DFT results

Mg2Rh2In3 [C2/m]
functional: DFT-r2SCAN
shortest Rh–In bond length: 2.64 Å
shortest Mg–Rh bond length: 2.80 Å

Cs2RaP2O6 [R-3m]
functional: DFT-r2SCAN
E_form: -2.58 eV atom⁻¹

TlPu2Cl6 [P-31m]
functional: r2SCAN+rVV10
magnitude of the spin contribution to the plutonium magnetic moment in the presence of SOC: 4.93 μ_B
total spin magnetic moment with spin-orbit coupling: 10.71 μB per formula unit

aluminium sulphide (Al2S3) [C2/m]
functional: DFT-r2SCAN
conduction-band effective mass: 0.62 mₑ